Calculated properties

Crystal	System	Functional	Remark	Result
an O vacancy with added F near the interface of amorphous HfO2 on amorphous In3GaZn2O8	0.5 Å into the amorphous In3GaZn2O8 from interface 2	HSE06	one site in one model	integrated spin density in charge state +1 0.00 μB; F–Zn bond length, the shortest bond of the F atom, in charge state +1 2.097 Å; intrinsic atomic orbital (IAO) partial charge of F in charge state +1 -0.58 e
H adatom adjacent to a vacant W site in suspended monolayer 2H-WS2	-	HSE06	such sites, shapes and spins missed their lab check	total magnetic moment (spin only) in charge state +1 0.0 μB; shortest H–S bond length, charge state +1 1.35 Å; out-of-plane height of H above the monolayer's outer atomic plane in the +1 charge state 1.13 Å; net atomic charge of H from Bader analysis, charge state +1 0.03 e; total magnetic moment (spin only) in charge state 0 1 μB; shortest H–S bond length, charge state 0 1.35 Å
regular near-interface Si–Si bond in SiO2/Si(001) model 3	d = 1.6 Å into Si from interface 1, site coordinated by 1 O and 3 Si atoms	HSE06	one site in one model	integrated spin density in charge state 0 0.00 μB; shortest Si-Si distance across the vacancy in charge state 0 2.34 Å
extra F atom at the dangling bond of a Si atom bound to three C atoms in the vicinity of the SiO2/4H-SiC(11-20) interface	0.8 Å on the 4H-SiC side of interface 2	HSE06	one site in one model	integrated spin density in charge state 0 0.00 μB; F–Si bond length, the shortest bond of the F atom, in charge state 0 1.596 Å; intrinsic atomic orbital (IAO) partial charge of F in charge state 0 -0.52 e
interstitial H near the interface of amorphous SiO2 on amorphous InGaZnO4	0.6 Å into the amorphous SiO2 from interface 2, bonded to 1 O at charge +1, bonded to 1 Si at charge -1	HSE06	one site in one model; its depth differs with its charge	integrated spin density in charge state -1 0.00 μB; H–Si bond length, the shortest bond of the H atom, in charge state -1 1.448 Å; intrinsic atomic orbital (IAO) partial charge of H in charge state -1 -0.17 e
Ge vacancy near the interface of SiO2 on relaxed Si0.75Ge0.25(001)	z = 7.9 Å into Si0.75Ge0.25, with z = 0 at interface 1, site surrounded by 1 Ge and 3 Si nearest neighbours	HSE06	one site in one model	integrated spin density in charge state +2 0.00 μB; shortest Si-Ge distance across the vacancy in charge state +2 3.71 Å
oxygen vacancy with incorporated hydrogen near the interface between amorphous HfO2 and the amorphous InGaZnO4 beneath it	in the amorphous HfO2, 5.7 Å away from interface 1	HSE06	one site in one model	integrated spin density in charge state +2 1 μB; H–Hf bond length, the shortest bond of the H atom, in charge state +2 2.303 Å; intrinsic atomic orbital (IAO) partial charge of H in charge state +2 -0.02 e; maximum on-site spin moment from Hirshfeld partitioning, on H, charge state +2 0.33 μB
defect complex V_O + 2 H near the heterointerface of an amorphous Al2O3 film on amorphous In3GaZn2O8	in the amorphous Al2O3, 5.2 Å away from interface 1	HSE06	one site in one model	integrated spin density in charge state +1 1 μB; maximum on-site spin moment from Hirshfeld partitioning, on H, charge state +1 0.63 μB
O-Hf3 dangling bond near the amorphous-HfO2/monolayer-WS2 heterointerface	in the amorphous HfO2, 1.9 Å away from interface 1	HSE06+D3(BJ)	one site in one model	integrated spin density in charge state 0 1 μB; O–Hf bond length, the shortest bond of the O atom, in charge state 0 2.394 Å; intrinsic atomic orbital (IAO) partial charge of O in charge state 0 -0.52 e; maximum on-site spin moment from Hirshfeld partitioning, on O, charge state 0 0.87 μB
freestanding 2H-MoS2 monolayer with one Mo vacancy	-	HSE06	such sites, shapes and spins missed their lab check	total magnetic moment (spin only) in charge state -1 1 μB; total magnetic moment (spin only) in charge state -2 0.0 μB
•Si≡Si3 defect near the Si2N2O/Si(001) interface	1.0 Å deep in Si, measured from interface 2	HSE06	one site in one model	integrated spin density in charge state 0 1 μB; length of the shortest bond formed by the Si atom, with Si, in the 0 charge state 2.355 Å; intrinsic atomic orbital (IAO) partial charge of Si in charge state 0 -0.03 e; maximum on-site spin moment from Hirshfeld partitioning, on Si, charge state 0 0.55 μB
Si on P's site in free-standing monolayer phosphorene	-	HSE06	such sites, shapes and spins missed their lab check	total magnetic moment (spin only) in charge state -1 0.0 μB; shortest Si–P bond length, charge state -1 2.29 Å; net atomic charge of Si from Bader analysis, charge state -1 1.17 e
oxygen vacancy with incorporated chlorine near the interface between amorphous Al2O3 and the amorphous InGaZnO4 beneath it	in the amorphous Al2O3, 5.1 Å away from interface 1	HSE06	one site in one model	integrated spin density in charge state +1 0.00 μB; Cl–Al bond length, the shortest bond of the Cl atom, in charge state +1 2.256 Å; intrinsic atomic orbital (IAO) partial charge of Cl in charge state +1 -0.07 e
oxygen interstitial near the heterointerface of an amorphous HfO2 film on amorphous InGaZn4O7	a-HfO2 side, 1.9 Å from interface 1, nearest neighbors 2 Hf and 1 O (q = +2), 4 Hf (q = -2)	HSE06	one site in one model	integrated spin density in charge state +2 0.00 μB; length of the shortest bond formed by the O atom, with O, in the +2 charge state 1.448 Å; intrinsic atomic orbital (IAO) partial charge of O in charge state +2 -0.44 e
interstitial H near the interface of Si3N4 on the polar faces of GaN	0.9 Å into the amorphous Si3N4 from interface 2, the N face, (000-1), of GaN against Si3N4, bonded to 1 N at charge +1, bonded to 1 Si at charge -1	HSE06	one site in one model	integrated spin density in charge state 0 1 μB; H–Si bond length, the shortest bond of the H atom, in charge state 0 1.494 Å; intrinsic atomic orbital (IAO) partial charge of H in charge state 0 -0.19 e; maximum on-site spin moment from Hirshfeld partitioning, on N, charge state 0 0.73 μB
regular arsenic-arsenic bond near the interface of Al2O3 with the arsenic-terminated (001) face of In0.5Ga0.5As	1.2 Å into the In0.5Ga0.5As from interface 1, the upper As-terminated (001) face of In0.5Ga0.5As against Al2O3, at a site bonded to 1 As + 1 Ga + 1 In	HSE06	one site in one model	integrated spin density in charge state +1 1 μB; shortest As-As distance across the vacancy in charge state +1 4.29 Å; maximum on-site spin moment from Hirshfeld partitioning, on As, charge state +1 0.66 μB
vacant O site with nitrogen introduced, located close to where amorphous Al2O3 meets the (001) face of bixbyite In2O3	in the amorphous Al2O3, 1.9 Å away from interface 1	HSE06	one site in one model	integrated spin density in charge state +3 2 μB; N–O bond length, the shortest bond of the N atom, in charge state +3 1.273 Å; intrinsic atomic orbital (IAO) partial charge of N in charge state +3 0.00 e; maximum on-site spin moment from Hirshfeld partitioning, on N, charge state +3 1.24 μB
a Si dangling bond (backed by three Si) with P in place of the Si near the interface of HfO2 on Si(001)	0.7 Å into the Si from interface 2, the lower (001) face of Si against HfO2	HSE06	one site in one model	integrated spin density in charge state 0 0.00 μB; P–Si bond length, the shortest bond of the P atom, in charge state 0 2.287 Å; intrinsic atomic orbital (IAO) partial charge of P in charge state 0 -0.34 e
O-vacancy defect near the Hf0.5Zr0.5O2(100) (orthorhombic)/SiO2 (amorphous) interface	layer: amorphous SiO2, distance from interface 2: 4.6 Å, bonded atoms: 2 Si	HSE06	one site in one model	integrated spin density in charge state +1 1 μB; shortest Si-Si distance across the vacancy in charge state +1 4.34 Å; maximum on-site spin moment from Hirshfeld partitioning, on Si, charge state +1 0.70 μB
nitrogen vacancy (V_N) in the vicinity of the Si3N4/Si(001) interface	d = 0.1 Å into Si from interface 1, 3 bonded Si neighbours	HSE06	one site in one model	integrated spin density in charge state +1 0.00 μB; shortest Si-Si distance across the vacancy in charge state +1 2.88 Å
Ge dangling bond back-bonded to three O atoms near the GeO2/Ge(001) interface	in the amorphous GeO2, 3.6 Å away from interface 2	HSE06	one site in one model	integrated spin density in charge state -1 0.00 μB; Ge–O bond length, the shortest bond of the Ge atom, in charge state -1 1.858 Å; intrinsic atomic orbital (IAO) partial charge of Ge in charge state -1 0.80 e
Ta on Zr's site beside an adatom of H in free-standing monolayer 1T-ZrS2	-	HSE06	such sites, shapes and spins missed their lab check	total magnetic moment (spin only) in charge state +2 0.0 μB; shortest Ta–S bond length, charge state +2 2.30 Å; net atomic charge of Ta from Bader analysis, charge state +2 2.28 e; shortest H–S bond length, charge state +2 1.34 Å; out-of-plane height of H above the monolayer's outer atomic plane in the +2 charge state 1.26 Å; net atomic charge of H from Bader analysis, charge state +2 0.09 e
V_Ga–H complex near the a-HfO2/a-InGa3Zn2O8 interface	in the amorphous InGa3Zn2O8, 3.0 Å away from interface 1	HSE06	one site in one model	integrated spin density in charge state 0 0.00 μB; H–O bond length, the shortest bond of the H atom, in charge state 0 0.973 Å; intrinsic atomic orbital (IAO) partial charge of H in charge state 0 0.41 e
O-vacancy defect near the interface of an amorphous Al2O3 film on amorphous InGaZn4O7	z = 3.8 Å into a-InGaZn4O7 (z = 0 at interface 2), bonding neighbors: 1 Ga, 1 In, 1 Zn	HSE06	one site in one model; the defect moves or rebonds away from this site	integrated spin density in charge state +2 0.00 μB; shortest Zn-In distance across the vacancy in charge state +2 4.20 Å